Calculations on the (110) facet of full-Heusler LiIrGa₂ with r²SCAN yield a work function of 4.3 eV.
Calculations on the (131) facet of Sc₂MgIr₃ intermetallic (Cmmm, no. 65) with r²SCAN yield a work function of 4.3 eV.
With r²SCAN, we obtain for the (102) facet of IrZnIn intermetallic (Pnma, no. 62) a work function of 4.2 eV.
With r²SCAN, we obtain for the (013) surface of BeHf6N4 (Cmcm) a work function of 3.9 eV.
With r²SCAN, we obtain for the (110) facet of tantalum vanadium boride Ta₂VB₄ (Immm, no. 71) a work function of 4.4 eV.
With r²SCAN+rVV10, we obtain for the (0001) surface of NbS (P-6m2) a work function of 5.2 eV.
Calculations on the (001) facet of thorium tungsten silicide ThWSi₂ (Pnma, no. 62) with r²SCAN+rVV10 yield a work function of 4.0 eV.
With GGA-PBEsol, we obtain for the (100) facet of Cu₅Zn₈ intermetallic (I-43m, no. 217) a work function of 4.5 eV.
With GGA-PBEsol, we obtain for the (010) facet of platinum germanide Pt₅Ge₂ (C2/c, no. 15) a work function of 5.2 eV.
Calculations on the (221) surface of MgTiPt2 (Fm-3m) with r²SCAN yield a work function of 4.2 eV.
Calculations on the (211) facet of rhodium germanide Rh₃Ge₄ (Pnma, no. 62) with r²SCAN yield a work function of 4.7 eV.
With r²SCAN, we obtain for the (211) surface of ZrZnGa2 (P4/mmm) a work function of 4.0 eV.
Calculations on the (20-1) facet of lanthanum nitride LaN₂ (C2/c, no. 15) with r²SCAN yield a work function of 2.3 eV.
With r²SCAN, we obtain for the (001) facet of barium rhenium nitride Ba₂ReN₃ (Cmce, no. 64) a work function of 2.7 eV.
Calculations on the (11-20) facet of lead telluride PbTe₂ (P-3m1, no. 164) with r²SCAN+rVV10 yield a work function of 4.3 eV.
With r²SCAN, we obtain for the (20-1) facet of rubidium hafnium telluride RbHf₅Te₈ (C2/m, no. 12) a work function of 2.9 eV.
With r²SCAN, we obtain for the (021) facet of HfIrCu intermetallic (Cmcm, no. 63) a work function of 3.6 eV.
With r²SCAN, we obtain for the (12-32) facet of Zr₂PtAl₃ intermetallic (R-3m, no. 166) a work function of 3.9 eV.
With r²SCAN, we obtain for the (111) surface of Ni3Pd4 (C2/m) a work function of 4.7 eV.
With r²SCAN+rVV10, we obtain for the (10-1) facet of potassium silver telluride KAg₂Te₂ (P2₁/m, no. 11) a work function of 3.9 eV.
With r²SCAN, we obtain for the (010) facet of TiNbOs intermetallic (Cmcm, no. 63) a work function of 4.6 eV.
With r²SCAN, we obtain for the (100) facet of Y₂Ru intermetallic (I4/mcm, no. 140) a work function of 2.4 eV.